DFT results

PET-OMat-S (machine-learned potential) predicts that orthorhombic Ru4IrCu3Al8 in Amm2, #38 (remark: without LO-TO splitting) has a top optical phonon of 394 cm-1.